{"formula": "AlBN₂", "sg": "P6̄m2", "xc": "HSE06@PBE", "calculated band gap [eV]": 4.45}
{"formula": "Ga₂AlN₂Sb", "sg": "Imm2", "xc": "PET-MAD-S 1.6 (machine-learned potential)", "remark": "doubtful: it relaxed to a cell whose proportions differ from the given one's by over 8%", "bulk modulus [GPa]": 49}
{"formula": "SrNiOTe", "sg": "Cmcm", "case": "external pressure of 2 GPa", "xc": "PBEsol", "remark": "doubtful: the average over energy may be far from the value at the Fermi level itself, and can even change the other way", "density of states within about 0.2 eV of the Fermi level [states/eV per atom]": 0.360}
{"formula": "beta-TiBr3", "sg": "P63/mcm", "case": "+3.6% biaxial strain in the (0001) plane", "xc": "LDA", "magnetic moment [μB/atom]": 0.04}
{"formula": "V₃Mn₃C", "sg": "Fd3̄m", "xc": "PBE", "formation energy [eV/atom]": -0.25}
{"formula": "MgLa₂TiO₆", "sg": "P4/mmm", "xc": "PBEsol", "remark": "doubtful", "electron effective mass [m_e]": 0.61}
{"formula": "Hf₂TiSnO₈", "sg": "P2", "xc": "PBEsol", "remark": "doubtful", "hole mass (harmonic mean over directions) [m_e]": 1.706}
{"formula": "lithium orthoantimonate (Li₃SbO₄)", "sg": "P4̄3m", "xc": "PBEsol+D3(BJ)", "electron effective mass [m_e]": 0.79}